Calculated properties

PBE gives fluorite-type CoSi2 (Fm-3m) (remark: doubtful: it includes the strain energy of another functional's geometry) an enthalpy of formation of -0.4 eV atom⁻¹. As measured, it has a formation enthalpy of -24.6 kcal/mol (298 K). revPBE+D3(BJ) predicts that the (11-20) surface of ZnSiN2 (P3m1) (9.1 Å film) has a computed minimum direct band gap of 1.150 eV. PBE gives tetragonal HfNb₂O₈Zr (No. 121) (remark: doubtful) a N(E) within ~0.4 eV of E_F of 0.508 states/eV per atom. HSE06@PBE predicts that a 2D sheet of orthorhombic PbSe (lead monoselenide) (No. 63) (2-layer slab) has an electron affinity (EA) of 3.2 eV. In the lab, PbSe (Fm-3m) shows an electron affinity of 4.2 eV. PBEsol predicts that CdIn2 (C2/m) has a lowest zone-centre optic mode frequency (negative when imaginary) of 29.80 cm^-1. r2SCAN gives a neutral vacant indium site in InP (indium monophosphide) (32-site supercell) an average outward displacement of the defect's nearest neighbors of -0.117 Å and a largest atomic shift in the host crystal of 0.117 Å. PET-OMat-S (machine-learned potential) predicts that orthorhombic NbSi₂Ti (No. 71) has an enthalpy of formation of -0.5 eV atom⁻¹. PBE gives a (101) slab of tetragonal Bi₂Cu (No. 140) (6.6 Å thin film) (remark: doubtful) a N(E) within ~0.2 eV of E_F of 0.337 states/eV per atom. HSE03 predicts that a zinc-on-magnesium substitution in inverse spinel magnesium ferrite (No. 74) (1 out of 4) has a computed largest gap near E_F of 2.495 eV, a computed highest occupied to lowest unoccupied eigenvalue gap of 2.495 eV, a total spin magnetic moment of the cell of 0.000 μB and a maximum site-projected spin moment of 4.207 μB. MACE-MPA-0 (machine-learned potential) gives a (100) slab of tetragonal CO₂Ti₂ (No. 119) (4.9 Å thin film) a specific surface energy of 1.3 J m⁻². AM05 gives a (10-10) slab of trigonal AuCuIn₂ (No. 164) (7.3 Å thin film) a vacuum work function of 3.7 eV. HSE06@PBE predicts that tetragonal F₂HfN₂Zr (No. 115) has a computed largest gap near E_F of 5.109 eV and a computed highest occupied to lowest unoccupied eigenvalue gap of 5.109 eV.